{"formula": "indium gallium oxide (amorphous, 3 In per 1 Ga)", "case": "O atom (bonded to 4 In at 2.22 to 2.31 Å), quenched sample no. 1, free of defects", "xc": "r2SCAN", "remark": "such values missed their lab check; a learned potential made the glass", "¹⁷O quadrupolar coupling constant C_Q [MHz]": 1.38, "EFG tensor asymmetry": 0.13}
{"formula": "methylated a-SiO2 representing SiOCH, with surface densities of 2.8 nm⁻² for Si-CH3 and 1.4 nm⁻² for OH", "case": "N,N-dimethylaniline adsorbed, cell footprint 1.45 nm²", "xc": "transition-state theory on HSE06-D3(BJ)//r2SCAN+rVV10", "remark": "not checked against measurements; one patch of a glass that a learned potential made; the slab may have a lower form", "Arrhenius activation energy of molecular desorption at 250 °C [eV]": 0.88, "log10 of the molecular desorption rate constant in s⁻¹ at 150 °C": 7.8, "log10 of the molecular desorption rate constant in s⁻¹ at 250 °C": 9.8, "log10 of the molecular desorption rate constant in s⁻¹ at 350 °C": 11.1, "log10 of the molecular desorption rate constant in s⁻¹ at 450 °C": 12.1}
{"formula": "interstitial H in amorphous In-Ga-Zn oxide (In:Ga:Zn = 2:1:3)", "case": "charge -1, with H bonded to Zn at 1.65 Å, Zn at 1.73 Å, and 2.20 Å from the nearest O", "xc": "r2SCAN", "remark": "a learned potential made the glass; this method's wavenumbers just missed their lab check", "highest-frequency H vibrational mode (harmonic) [cm-1]": 1556, "q_Bader(H) [e]": -0.42}
{"formula": "GaP", "sg": "F-43m", "case": "slip by 1/2[1-10] on (111), in the shuffle set, under 2% compressive biaxial strain in the plane", "xc": "HSE06 on r2SCAN geometries", "remark": "not checked against measurements", "unstable stacking fault energy γ_usf with in-plane relaxation also allowed [mJ/m²]": 1414}
{"formula": "water attack with Si–N bond rupture, facilitated by H3PO4 in aqueous solution, on SiF-NH at a corner of the Si4(NH)6 cage (a silicon nitride cluster with H on all other corners)", "case": "associative pathway, 3 additional explicit waters, etchant concentration 1 mol/L", "xc": "PBE0-D3(BJ)/SMD//B3LYP-D4", "remark": "this method missed its lab check", "relative Gibbs energy of the pre-reactive complex (25 °C, separated reactants as zero) [kJ mol⁻¹]": 5.3, "G(TS1) − G(separated reactants) for Si–O formation at 25 °C [kJ mol⁻¹]": 17.0, "free-energy difference at 25 °C (first intermediate, an adduct, minus separated reactants) [kJ mol⁻¹]": -8.2, "Gibbs free energy change from the separated reactants to the second intermediate, an adduct, at 25 °C [kJ mol⁻¹]": -23.2, "ΔG(separated reactants → adduct IM3) at 25 °C [kJ mol⁻¹]": -46.5, "Gibbs free energy of the fourth transition state (Si-N bond cleavage) relative to the separated reactants at 25 °C [kJ mol⁻¹]": -38.7}
{"formula": "beta-silicon carbide", "case": "As(i), 1E20 defects/cc, defect charge +5, free-carrier scattering off", "xc": "PBEsol (partly with r2SCAN force constants) + T-matrix and Boltzmann transport", "remark": "the same calculation in r2SCAN missed its lab check on dopants that give free carriers; the defect's scattering is probably a little low; may not be converged in the phonon mesh", "lattice thermal conductivity κL at 300 K with the defect modeled as a massless force-constant perturbation [W/(m K)]": 183}
{"formula": "reaction 2 Rh(acac)(CO)2(g) + 11 AlH3(N(CH3)3)(g) → Rh2Al9(s) + 2 AlH2(acac)(g) + 11 N(CH3)3(g) + 4 CO(g) + 29/2 H2(g)", "case": "acac: acetylacetonate", "xc": "RPBE//rev-vdW-DF2", "remark": "this method missed its lab check, putting depositions too far uphill", "ΔE_rxn (electronic) [eV]": -7.23, "Gibbs free energy of reaction at 200 °C and 1 bar partial pressure of each gas [eV]": -18.96, "Gibbs free energy of reaction at 300 °C and 1 bar partial pressure of each gas [eV]": -21.21, "Gibbs free energy of reaction at 400 °C and 1 bar partial pressure of each gas [eV]": -23.48}
{"formula": "5-atom Ir nanocluster on a bare rutile TiO2(110) support", "case": "most stable of the structures adsorbed flat", "xc": "r2SCAN+rVV10", "remark": "depends on the slab's thickness", "smallest Ir-Ir separation within the cluster [Å]": 2.33, "d_min(O_surf) [Å]": 1.94, "Bader charge transfer from the cluster to the support (positive when the cluster loses electrons) [e]": 0.72, "net spin magnetization of the cluster by Hirshfeld partitioning [Bohr magnetons]": 2.8, "E_adh, frozen free-cluster reference (positive = bound) [eV]": 6.98}